Calculated properties

crystal	space group	theory	result
tetragonal Ni6GeSe2	I4mm, #107	r²SCAN	mean Bader charge (Ni) 0.11 e; mean Bader charge (Ge) 0.21 e; mean Bader charge (Se) -0.43 e
triclinic Ag9BS6	P1, #1	r²SCAN	mean Bader charge (Ag) 0.37 e; mean Bader charge (B) 1.60 e; mean Bader charge (S) -0.83 e
hexagonal RhZn5	P-62m, #189	r²SCAN	mean Bader charge (Rh) -0.79 e; mean Bader charge (Zn) 0.16 e
tetragonal Li3Au4Al	I4/mmm, #139	r²SCAN	mean Bader charge (Li) 0.86 e; mean Bader charge (Au) -1.12 e; mean Bader charge (Al) 1.88 e